Simulation summary

gas-phase electron-impact dissociative ionization RuBr(CO)2 + e⁻ → Br⁺ + Ru(CO)2 + 2e⁻
functional: CCSD(T)//ωB97X-D3(BJ)
remark: not checked against measurements
minimum energy thermochemically required for the reaction at 0 K: 14.98 eV

the gas-phase dissociative ionization e⁻ + Ni(CO)3(NMe3) → Ni(CO)2(NMe3)⁺ + CO + 2 e⁻
functional: B2GP-PLYP-D3(BJ)//ωB97X-D3(BJ)
remark: not checked against measurements; the double hybrid and the other functionals disagree
minimum energy thermochemically required for the reaction at 0 K: 9.67 eV

gas-phase dissociative electron attachment e⁻ + SiCl3(OMe) → SiCl3⁻ + OCH3
functional: B2GP-PLYP-D3(BJ)//ωB97X-D3(BJ)
remark: not checked against measurements
minimum energy thermochemically required for the reaction at 0 K: 2.17 eV

gas-phase dissociative electron attachment e⁻ + Al(allyl)Me2 → Al(allyl)Me + CH3⁻
functional: CCSD(T)//ωB97X-D3(BJ)
remark: not checked against measurements
minimum energy thermochemically required for the reaction at 0 K: 3.37 eV

dissociative electron capture by gaseous VO(OH)2 to form the VO(OH)⁻ anion and neutral OH
functional: r2SCAN-D4//ωB97X-D3(BJ)
remark: not checked against measurements
minimum energy thermochemically required for the reaction at 0 K: 3.60 eV

gas-phase ion-pair formation e⁻ + SnMe(OMe)2 → Sn(OMe)2⁺ (rearranged) + CH3⁻ + e⁻
functional: r2SCAN-D4//ωB97X-D3(BJ)
remark: not checked against measurements
minimum energy thermochemically required for the reaction at 0 K: 9.14 eV

gas-phase ion-pair formation e⁻ + GaMeBr2 → GaMeBr⁺ + Br⁻ + e⁻
functional: PBE0-D3(BJ)//ωB97X-D3(BJ)
remark: not checked against measurements
minimum energy thermochemically required for the reaction at 0 K: 7.36 eV

ion-pair production in the gas phase (e + SiCl3I → SiCl2I⁺ + Cl⁻ + e)
functional: PBE0-D3(BJ)//ωB97X-D3(BJ)
remark: not checked against measurements
minimum energy thermochemically required for the reaction at 0 K: 8.59 eV